* YPdAl5 (P4/mmm), +0.5% uniaxial strain along [100]: r2SCAN+D3(BJ)-ATM density of states within about 0.2 eV of the Fermi level 0.284 states/eV per atom, energy relative to the unstrained cell 0.278 meV/atom, uniaxial stress, positive in tension 0.979 GPa
* YScTi4Co2 (Pm), at 2.5 GPa: DFT-LDA (remark: doubtful: the average over energy may be far from the value at the Fermi level itself, and can even change the other way) density of states within about 0.2 eV of the Fermi level 1.282 states/eV per atom
* Sr2IrPtSi2 (P-4m2), under +3.6% shear between [100] and [001]: HSE06 hybrid DFT density of states within about 0.2 eV of the Fermi level 0.254 states/eV per atom
* Ta3Ni4 (I4/mmm): HSE06 hybrid DFT density of states within about 0.2 eV of the Fermi level 0.343 states/eV per atom
* Ti3VPt2Si3 (P3m1): r2SCAN meta-GGA (remark: doubtful: the average over energy may be far from the value at the Fermi level itself, and can even change the other way) density of states within about 0.2 eV of the Fermi level 0.644 states/eV per atom
* Pd5Ag2Te (I4mm), +2.4% [001] uniaxial strain, lateral dimensions fixed: HISS density of states within about 0.2 eV of the Fermi level 0.227 states/eV per atom, energy relative to the unstrained cell 4.949 meV/atom, uniaxial stress, positive in tension 3.673 GPa
* CuTi2Te4 (C2/m): optB88-vdW density of states within about 0.2 eV of the Fermi level 0.811 states/eV per atom
* In3GaAs3P (P4/mmm), (001) biaxial strain, ε = +2.4%: DFT-LDA density of states within about 0.2 eV of the Fermi level 0.592 states/eV per atom
* Sc5As4Te (Immm): rSCAN density of states within about 0.2 eV of the Fermi level 0.211 states/eV per atom
* Ru8Ga (I4/mmm): DFT (PBEsol) density of states within about 0.2 eV of the Fermi level 0.807 states/eV per atom, shear modulus (Hill average) 158.6 GPa, Young's modulus (Hill average) 403.8 GPa, elastic constant C11 494.2 GPa, elastic constant C12 193.6 GPa, elastic constant C13 202.3 GPa
* Mo2N (P42/mnm), constrained to the V2N lattice: DFT (PBEsol) density of states within about 0.2 eV of the Fermi level 0.580 states/eV per atom
* CoCu2Al4 (R-3m): r2SCAN meta-GGA density of states within about 0.2 eV of the Fermi level 0.407 states/eV per atom, spin polarisation near the Fermi level -25.99 %, largest spin moment on one atom 1.096 μB
* Hf6PtAl2 (P-62m): MVS density of states within about 0.2 eV of the Fermi level 0.602 states/eV per atom
* MnFe5Pd2 (Pmmm), (001) biaxial strain, ε = -1%: DFT (PBEsol) density of states within about 0.2 eV of the Fermi level 0.841 states/eV per atom, spin polarisation near the Fermi level -42.52 %, largest spin moment on one atom 3.329 μB, energy relative to the unstrained cell 0.927 meV/atom, mean in-plane stress, positive in tension -0.994 GPa
* Au2Ag6Bi (Immm): AM05 (remark: doubtful: the k-mesh, or the interpolation on it, may be too coarse) density of states within about 0.2 eV of the Fermi level 0.261 states/eV per atom
* Ge2S2SeTe (Pm), +1.5% biaxial strain in the (100) plane, other dimensions held: r2SCAN+D3(BJ) density of states within about 0.2 eV of the Fermi level 0.246 states/eV per atom, mean in-plane stress, positive in tension 2.212 GPa